Task: estimate the r²SCAN+U+rVV10 result for Mn₂FeCl₆ [P2/m].
Answer: atomic volume 21.7 Å³ per atom

Q: What does PBE give for EuBrCl [Pnma]?
A: The atomic volume is 27.4 Å³ per atom.

Task: estimate the r²SCAN+rVV10 result for TlBr [R3̄].
Answer: net magnetization 0.00 μB per atom

Task: estimate the r2SCAN result for LiYS₂ [Cm] (without spin polarization).
Answer: calculated density 3.19 g cm⁻³ and E_coh per atom 4.99 eV/atom

Task: estimate the r²SCAN+D4 result for Bi₃O₄I [P4/mmm] (remark: without LO-TO splitting).
Answer: highest-frequency Γ mode without LO–TO splitting 498 cm-1

Task: estimate the HSE06 result for Pt2TeI2 [I-4m2].
Answer: calculated energy band gap 1.25 eV

Q: What does r2SCAN give for La₂Pd₃Cu₁₄ [R3̄m]?
A: The formation energy per atom is -0.18 eV/atom.

Task: estimate the r2SCAN result for CsNaF₂ [P4/nmm].
Answer: atomic volume 19.6 Å³ per atom